Calculated properties

m-hafnium dioxide, N_O–Zr_Hf pair, charge 0, spin 1/2, on the O site with 3 Hf at a mean 2.08 Å, about C1 symmetry, nucleus: O with 3 Hf at 2.05 to 2.13 Å, 2.79 Å from the atom with the most spin by r2SCAN on HSE06 geometries (remark: this charge is never the stable one; the sign means little, as η is near 1) -> eQV_zz/h at the ¹⁷O nucleus -0.45 MHz
β-Si₃N₄(0001) surface with 6.0 NH₂ and 6.0 NH groups per nm², etch step (*N)SiF3 + HF(g) + H2O(g) → *NH + H2O(g) + SiF4(g) (HF breaking the last Si-N back bond, with H2O as the proton's relay; once the site has reacted with 2 HF; the site also has a dative bond), 1.50 nm² cell by HSE06-D3(BJ)//r2SCAN+rVV10 (remark: r2SCAN+rVV10 missed its lab check on barriers; the reference surface relaxed to a lower form) -> activation energy from the adsorbed state 1.44 eV, transition-state energy relative to the separated reactants 0.09 eV, reverse activation energy from the adsorbed products 1.93 eV, overall activation barrier including product desorption (maximum energy increase from any state to a subsequent one) 1.44 eV
Br adsorbed on clean Cu(111), coverage 18.2 nm⁻², 0.66 nm² cell by rev-vdW-DF2//r2SCAN+rVV10 (remark: a lower structure may exist; a rebuilt layer, which a real surface needn't reach; r2SCAN+rVV10 missed its lab check on level shifts) -> vacuum level relative to the Fermi level 5.79 eV, change in work function from the unmodified surface 0.73 eV
adsorbed N atom on CH₂CHCH₂-precovered Ir(111), CH₂CHCH₂ precoverage 2.9 × 10¹⁴ cm⁻², 1.03 nm² cell by RPBE//rev-vdW-DF2 (remark: the same calculation in rev-vdW-DF2 missed its lab check on clean surfaces) -> formation energy referenced to gas-phase NH₃ and H₂ 0.91 eV, adsorption energy penalty vs. the clean surface (positive = weaker binding) 0.01 eV
niobium disilicide (NbSi₂) (P6₂22, no. 180), iridium diffusing by the vacancy mechanism, on Nb's site, paired with a vacancy of Nb, rich limits set by the pure elements or spontaneous vacancies, ignoring other compounds by RPBE on r2SCAN geometries (remark: the same calculation in r2SCAN missed its lab check; an upper bound; diffusion in real samples may be far faster) -> Nb-rich activation energy for diffusion via equilibrium vacancies 7.94 eV, Si-rich activation energy for diffusion via equilibrium vacancies 6.36 eV
Mo(110), with half a layer of O in threefold hollows (2×1), band of the symmetric Mo-O stretch of O bonded to three Mo (8 modes per cell), 1.1 nm² cell by r2SCAN+rVV10 -> average length of the stretching bonds 2.051 angstrom, axial component of the bond's Cartesian interatomic force constant 8.8 eV/Å²
Sb2Te3, recoiling Sb atom, tetradymite structure, bonded to 6 Te, 140-atom cell at 0 K, at r2SCAN+rVV10's lattice, kicked about 3° off the line of one of its bonds, towards that neighbour, 3° from pointing at a bonded neighbour, 54° from the c axis, on a line that passes 0.1 Å from the Te atom 3.0 Å ahead, one trajectory after a recoil of 14.3 eV by r2SCAN molecular dynamics -> final number of antimony vacancies (V_Sb) 0.00, final number of tellurium vacancies (V_Te) 1, total number of atoms left in interstitial, off-lattice or antisite positions 2, number of replacement atoms (excluding antisites) 0.00, final PKA displacement 0.5 angstrom
wurtzite AlN (P63mc), Hf on Al's site next to S on N's site, charge +1, spin 1/2, about Cs symmetry, nucleus: Al with 3 N at 1.85 to 1.86 Å and 1 S at 2.21 Å, 3.83 Å from the atom with the most spin by PBEsol on HSE06 geometries -> ²⁷Al quadrupolar coupling constant 10.8 MHz, atomic spin population (Voronoi partitioning) 0.025 electrons
cubic Sc2O3 (Ia-3), interstitial H next to interstitial H, charge 0, C1 symmetry, atom: the other of the defect's two H, with 1 H and 3 Sc as neighbours by r2SCAN (remark: the structure may be metastable in r2SCAN) -> Einstein frequency along the stiffest axis (all other atoms fixed) 3036 cm^-1, Einstein wavenumber along the intermediate principal axis (all other atoms fixed) 1007 cm^-1, single-atom vibrational frequency in the softest direction with all other atoms frozen 700 cm^-1
perovskite-structured BaTiO₃, (111) film at 0% biaxial strain, space group Cm, pseudocubic axes a ≤ b ≤ c by PBEsol (remark: the same calculation in r2SCAN+rVV10 missed its lab check; functionals give different space groups; the cell is polar, so this may be a frozen ferroelectric's response; r2SCAN+rVV10 missed a lab check of how strain shifts anatase's soft mode) -> soft-mode dielectric strength normalised to the sum over all polar phonons (E ∥ b) 0.29, soft-mode fraction of the ionic dielectric constant along c 0.29
disilicon dinitride oxide (Si₂N₂O) (Cmc2₁, no. 36), Ni_Si center, charge +1, spin 5/2, about C1 symmetry, nucleus: O with 1 Si at 1.61 Å and 1 Ni at 1.75 Å, 1.75 Å from the atom with the most spin by r2SCAN on HSE06 geometries -> eQV_zz/h at the ¹⁷O nucleus -3.10 MHz, atomic spin population (Voronoi partitioning) 0.293 electrons
BAs:C (F-43m, [C] = 2.3×10²¹ cm⁻³, 6.25% of the As sublattice), periodic array of neutral dopants, at the undoped r2SCAN lattice by r2SCAN (remark: not checked against measurements) -> Δ(EV − EF) due to SOC for the undoped host with rigid bands at the same hole concentration p 0.065 eV
adsorbate-free Ru (0001) facet, Ti atom (bonded to 4 I, and to Ru of the surface) of intact adsorbed TiI4, coverage 0.99 per nm² by PBEsol ΔSCF on r2SCAN+rVV10 geometries (remark: its lab check passed, but had no case like this; partly dissociated, with a bond stretched by over 18%; its calibration, in a metal, may not carry over; at best metastable, as a reacted form is lower; less sure for a transition metal in a compound) -> Ti 2p3/2 core-level binding energy (CLBE, Fermi-level reference, aligned to one measured peak) 454.25 eV
hafnium zirconate (HfZrO₄) (Pc, no. 7), W_Hf–Hᵢ pair, net spin 1 μB at charge 0 and 2 μB at charge -1, in a metastable form at charge -1 by r2SCAN -> mass-weighted atomic displacement between the relaxed 0 and -1 charge states 4.66 amu^½ Å, maximum displacement of any atom between the q = 0 and q = -1 geometries 0.58 angstrom
cubic gallium monoarsenide, Ir_Ga center, charge +1, spin 1/2, about C3v symmetry, nucleus: Ir with 4 As at 2.38 to 2.40 Å, part of the defect and with the most spin by PBEsol on HSE06 geometries (remark: transition-metal guests' couplings missed their lab check; sensitive to the k-mesh; the orbital term is left out, and may be large; the isotropic part lacks core polarization) -> anisotropic ¹⁹³Ir hyperfine constant b (A∥ = a + 2b) 18.8 MHz
clean (100) surface of TiN, surface Ti atom (bonded to 5 N, and to C of the adsorbate; 0.1 Å below the adsorbate-free surface's top heavy atom; one of 2 alike) beside intact adsorbed CF, coverage 0.86 per nm² by RPBE ΔSCF on r2SCAN+rVV10 geometries (remark: its lab check passed, but had no case like this; its calibration, in a metal, may not carry over; at best metastable, as a reacted form is lower) -> Ti 2p3/2 core-level binding energy (CLBE, Fermi-level reference, aligned to one measured peak) 454.82 eV
amorphous indium gallium zinc oxide with an atomic ratio of In:Ga:Zn = 3:1:1, In atom (with a share of the trapped electrons; neighbours O at 2.14, 2.15, 2.23 and 2.41 Å; nearest metal In at 2.85 Å; 4.0 Å from the defect) at interstitial H (charge -1; as a hydroxyl; nearest metals Zn at 2.3 Å, In at 2.5 Å, Zn at 2.5 Å, In at 2.7 Å and In at 3.0 Å) by r2SCAN (remark: not checked against measurements; a learned potential made the glass; metals trap two of the electrons, and in HSE06 such forms are almost never as stable as charge +1; without the cell's charged background, about 0.2 eV higher per unit of positive charge; with the core hole its sign may differ) -> initial-state indium 1s core-electron binding energy minus its mean value in the film without defects 0.10 eV, defect-induced initial-state shift in the In 1s binding energy of the same atom -0.04 eV
structurally distorted (100)-oriented cubic TaN with a bare surface, surface N atom (bonded to 2 Ta, and to Si of the adsorbate; 1.2 Å above the adsorbate-free surface's top heavy atom) beside reacted SiCl2 (split into ClSi (on N and Ta) and Cl (on Ta)), coverage 0.65 per nm² by RPBE ΔSCF on r2SCAN+rVV10 geometries (remark: its lab check passed, but had no case like this; the thin slab distorts; the surface is metastable, as it has a lower form; includes a rearrangement of the slab; the slab is probably too thin, so it may be 0.4 eV off; other products may be lower) -> N 1s core-level binding energy (CLBE, Fermi-level reference, aligned to one measured peak) 396.22 eV, N 1s chemical shift referenced to the substrate's own N 1s line -2.23 eV
a Si dangling bond (backed by three Si) near the interface of HfO2 on Si(001), 0.7 Å into the Si from interface 2, the lower (001) face of Si against HfO2, total charge 0, reaction: Si-H + H2O → Si-OH + H2 by HSE06 (remark: one path at one site in one model; an end point may not be fully relaxed; the path dips below its end; not checked against measurements) -> reaction energy, ΔE -0.74 eV
amorphous indium-gallium oxide (2:1 In:Ga), O atom (neighbours Ga at 1.84 Å (which has 4 O), In at 2.14 Å (5 O), In at 2.15 Å (6 O)), defect-free, quenched sample 6 by r2SCAN ΔSCF (remark: not checked against measurements; a learned potential made the glass) -> O 1s XPS binding energy shift vs. the mean over O atoms in the defect-free film -0.06 eV
gaseous MoF5(hmds)⁻, doublet, anion of: (bis(trimethylsilyl)amido)pentafluoromolybdenum by ωB97X-D3(BJ) -> minimum center–ligand bond length r(Mo–F) 1.874 angstrom, largest Mo–F separation between centre and ligand 1.925 angstrom, Mo–N separation 2.020 angstrom, smallest ∠(F–Mo–F) 87 degrees, maximum bond angle θ(F-Mo-F) 179 degrees, smallest fluorine–molybdenum–nitrogen angle 90 degrees
gas-phase dissociative attachment (e + Si(NCO)₄ → NCO + Si(NCO)₃⁻) by CCSD(T)//ωB97X-D3(BJ) (remark: not checked against measurements) -> reaction threshold energy from thermochemistry at 0 K 2.43 eV
α-quartz silicon(IV) oxide, N_O–Zr_Si pair, charge +2, spin 1/2, about C1 symmetry, nucleus: Si with 3 O at 1.58 to 1.69 Å and 1 N at 1.79 Å, 1.79 Å from the atom with the most spin by r2SCAN on HSE06 geometries -> atomic spin population (Voronoi partitioning) 0.007 electrons
the aqueous cleavage of the Ti-O bond of Ti(OH)3-OTi(OH)3 (a cluster model of TiO2) by water, 2 further explicit waters, in pure water, hydrolysis by ωB97M-V/SMD//B3LYP-D4 (remark: this method missed its lab check; includes the metal's uptake of water; the metal may hold too few waters; forms with a further bridge, which can be much lower, were left out) -> ΔEel(separated reactants → reactant complex) -65.5 kJ/mol, electronic energy of the Ti–O bond-breaking TS with respect to the isolated reactants -23.5 kJ/mol, electronic energy of the post-reaction complex with respect to the separated reactants -34.4 kJ/mol